| crystal | system | method | remark | harmonic frequency [cm⁻¹] |
|---|---|---|---|---|
| SiO₂ (amorphous, surface OH: 4.1 nm⁻²) | band of the O-H stretch of hydrogen-bonded OH bonded to Si (the higher in wavenumber of 2 such; one mode per cell) at the reacting site before the step O-H* + O-Hf(OH)3* → (O)2Hf(OH)2* + H2O (earlier: HfCl4 binds at O-H and loses Cl as HCl, then H2O replaces the grafted group's Cl with OH, releasing HCl (three times)), 1.5 nm² cell | PBEsol | such values missed their lab check in r2SCAN+rVV10; one small patch, and a learned potential made the glass | 3341 |